Calculations on ThSe2 (#189) with r2SCAN, of the electrons alone, at long wavelengths yield a refractive index of 3.195 and a birefringence of 0.072.

Calculations on ZnNa2GeO4 (#7) with r2SCAN, of the electrons alone, at long wavelengths yield a refractive index of 1.697 and a birefringence of 0.025.

With r2SCAN, of the electrons alone, at long wavelengths, we obtain for NbNa2SbO6 (#14) a refractive index of 2.085 and a birefringence of 0.010.

With r2SCAN, of the electrons alone, we obtain for Al2Be7S10 (#5) a refractive index of 2.218 and a birefringence of 0.013.

Calculations on RbBO2 (#227) with r2SCAN, of the electrons alone, at long wavelengths yield a refractive index of 1.785 and a birefringence of 0.000.

With r2SCAN, of the electrons alone, at long wavelengths, we obtain for GaLuF6 (#14) a refractive index of 1.441 and a birefringence of 0.003.

With r2SCAN, of the electrons alone, we obtain for CdHgGeTe4 (#82) a refractive index of 3.354 and a birefringence of 0.018.

Calculations on TaBiO4 (#15) with PBEsol, of the electrons alone, at long wavelengths yield a refractive index of 2.525 and a birefringence of 0.167.

With r2SCAN, of the electrons alone, at long wavelengths, we obtain for Ca2SbO6H3 (#185) a refractive index of 1.705 and a birefringence of 0.009.

Calculations on HgMoO4 (C2/c) with r2SCAN, of the electrons alone, at long wavelengths yield a refractive index of 2.226 and a birefringence of 0.342.

With r2SCAN, of the electrons alone, at long wavelengths, we obtain for Mg3Tb2Si3O12 (#142) a refractive index of 1.786 and a birefringence of 0.021.

With r2SCAN, of the electrons alone, at long wavelengths, we obtain for Cs3Pb2F7 (Cmc21) a refractive index of 1.613 and a birefringence of 0.024.